DFT results

We ran r2SCAN on the 193Ir Mössbauer spectrum of La4Ir2Ge (I-42d) and found that its Ir quadrupole splitting is -4.85 mm/s, its electric field gradient (EFG) V_zz at iridium nuclei is -31.2 ×10²¹ V/m² and its asymmetry parameter of the electric field gradient at Ir is 0.23.

We ran r2SCAN on the 193Ir Mössbauer effect in SrMg2Ir2B (P4/mmm, tetragonal) and found that its Ir quadrupole splitting is -4.35 mm/s, its electric field gradient (EFG) V_zz at iridium nuclei is -25.0 ×10²¹ V/m² and its asymmetry parameter of the electric field gradient at Ir is 0.91.

When the 193Ir Mössbauer effect in WRh2Ir (Amm2, orthorhombic) is calculated with r2SCAN, the Ir quadrupole splitting is 0.91 mm/s, the electric field gradient (EFG) V_zz at iridium nuclei is 5.19 ×10²¹ V/m² and the asymmetry parameter of the electric field gradient at Ir is 0.96.

When the 197Au Mössbauer spectrum of Au12Ge (Im-3) is calculated with r2SCAN, the Au quadrupole splitting is 0.64 mm/s, the electric field gradient (EFG) V_zz at gold nuclei is 5.99 ×10²¹ V/m² and the asymmetry parameter of the electric field gradient at Au is 0.18.

We ran r2SCAN on the 193Ir Mössbauer effect in Ba4Ti2IrO10 (Cmce, orthorhombic) and found that its Ir quadrupole splitting is -4.90 mm/s, its electric field gradient (EFG) V_zz at iridium nuclei is -29.3 ×10²¹ V/m² and its asymmetry parameter of the electric field gradient at Ir is 0.73.

When the 197Au Mössbauer effect in ordered AuGa1.5Al0.5 (P-4m2, tetragonal) is calculated with r2SCAN, the Au quadrupole splitting is -0.16 mm/s, the electric field gradient (EFG) V_zz at gold nuclei is -1.48 ×10²¹ V/m² and the asymmetry parameter of the electric field gradient at Au is 0.30.

When the 197Au Mössbauer effect in Rh2AuZn3 (P4/mmm, tetragonal) is calculated with r2SCAN, the Au quadrupole splitting is -2.03 mm/s, the electric field gradient (EFG) V_zz at gold nuclei is -19.2 ×10²¹ V/m² and the asymmetry parameter of the electric field gradient at Au is 0.00.

We ran r2SCAN on the 197Au Mössbauer spectrum of MgPtAu2 (P4/mmm) and found that its Au quadrupole splitting is 1.76 mm/s, its electric field gradient (EFG) V_zz at gold nuclei is 15.4 ×10²¹ V/m² and its asymmetry parameter of the electric field gradient at Au is 0.70.

We ran r2SCAN on the 197Au Mössbauer effect in LiAuSn (P6_3/mmc, hexagonal) and found that its Au quadrupole splitting is 2.06 mm/s, its electric field gradient (EFG) V_zz at gold nuclei is 19.4 ×10²¹ V/m² and its asymmetry parameter of the electric field gradient at Au is 0.00.

When the 193Ir Mössbauer effect in LaIrSiN (P4/nmm, tetragonal) is calculated with r2SCAN, the Ir quadrupole splitting is 1.86 mm/s, the electric field gradient (EFG) V_zz at iridium nuclei is 12.1 ×10²¹ V/m² and the asymmetry parameter of the electric field gradient at Ir is 0.00.

When the 193Ir Mössbauer effect in Ca2RuIrO6 (C2/m, monoclinic) is calculated with r2SCAN, the Ir quadrupole splitting is -3.07 mm/s, the electric field gradient (EFG) V_zz at iridium nuclei is -18.7 ×10²¹ V/m² and the asymmetry parameter of the electric field gradient at Ir is 0.64.

We ran r2SCAN on the 193Ir Mössbauer effect in Y2RhIrIn4 (Amm2, orthorhombic) and found that its Ir quadrupole splitting is -1.44 mm/s, its electric field gradient (EFG) V_zz at iridium nuclei is -8.95 ×10²¹ V/m² and its asymmetry parameter of the electric field gradient at Ir is 0.50.

We ran r2SCAN on the 197Au Mössbauer effect in MgAuZn2 (Cmcm, orthorhombic) and found that its Au quadrupole splitting is -0.77 mm/s, its electric field gradient (EFG) V_zz at gold nuclei is -6.77 ×10²¹ V/m² and its asymmetry parameter of the electric field gradient at Au is 0.69.

We ran r2SCAN on the 197Au Mössbauer effect in NiPtAu2Sn6 (P2_1/c, monoclinic) and found that its Au quadrupole splitting is 1.89 mm/s, its electric field gradient (EFG) V_zz at gold nuclei is 16.4 ×10²¹ V/m² and its asymmetry parameter of the electric field gradient at Au is 0.74.

We ran r2SCAN on the 197Au Mössbauer effect in Mg5Au2Ge (Pbam, orthorhombic) and found that its Au quadrupole splitting is 1.44 mm/s, its electric field gradient (EFG) V_zz at gold nuclei is 13.6 ×10²¹ V/m² and its asymmetry parameter of the electric field gradient at Au is 0.10.

We ran r2SCAN on the 193Ir Mössbauer effect in CoIrAl2 (P4/mmm, tetragonal) and found that its Ir quadrupole splitting is -0.29 mm/s, its electric field gradient (EFG) V_zz at iridium nuclei is -1.91 ×10²¹ V/m² and its asymmetry parameter of the electric field gradient at Ir is 0.00.

We ran r2SCAN+rVV10 on the 193Ir Mössbauer spectrum of IrTe6Cl3 (R-3c) and found that its Ir quadrupole splitting is -0.56 mm/s, its electric field gradient (EFG) V_zz at iridium nuclei is -3.63 ×10²¹ V/m² and its asymmetry parameter of the electric field gradient at Ir is 0.00.

We ran r2SCAN on the 193Ir Mössbauer effect in Zr4RhIr (I422, tetragonal) and found that its Ir quadrupole splitting is -2.54 mm/s, its electric field gradient (EFG) V_zz at iridium nuclei is -16.4 ×10²¹ V/m² and its asymmetry parameter of the electric field gradient at Ir is 0.00.

When the 197Au Mössbauer effect in CaAuScTe3 (Cmcm, orthorhombic) is calculated with r2SCAN+rVV10, the Au quadrupole splitting is 0.93 mm/s, the electric field gradient (EFG) V_zz at gold nuclei is 8.48 ×10²¹ V/m² and the asymmetry parameter of the electric field gradient at Au is 0.47.

When the 197Au Mössbauer effect in WNi6Au (P4/mmm, tetragonal) is calculated with r2SCAN, the Au quadrupole splitting is 0.20 mm/s, the electric field gradient (EFG) V_zz at gold nuclei is 1.90 ×10²¹ V/m² and the asymmetry parameter of the electric field gradient at Au is 0.00.

When the 197Au Mössbauer effect in Sr2Pd4AuSb3 (P-4m2, tetragonal) is calculated with r2SCAN, the Au quadrupole splitting is 1.39 mm/s, the electric field gradient (EFG) V_zz at gold nuclei is 13.1 ×10²¹ V/m² and the asymmetry parameter of the electric field gradient at Au is 0.00.

We ran r2SCAN on the 197Au Mössbauer effect in Ca2NiAu (Amm2, orthorhombic) and found that its Au quadrupole splitting is 1.95 mm/s, its electric field gradient (EFG) V_zz at gold nuclei is 17.0 ×10²¹ V/m² and its asymmetry parameter of the electric field gradient at Au is 0.70.

We ran r2SCAN on the 197Au Mössbauer effect in CaAu2Zn3 (P6/mmm, hexagonal) and found that its Au quadrupole splitting is 1.89 mm/s, its electric field gradient (EFG) V_zz at gold nuclei is 17.7 ×10²¹ V/m² and its asymmetry parameter of the electric field gradient at Au is 0.24.

When the 193Ir Mössbauer effect in Ru5Ir (P-62m, hexagonal) is calculated with r2SCAN, the Ir quadrupole splitting is -0.28 mm/s, the electric field gradient (EFG) V_zz at iridium nuclei is -1.80 ×10²¹ V/m² and the asymmetry parameter of the electric field gradient at Ir is 0.00.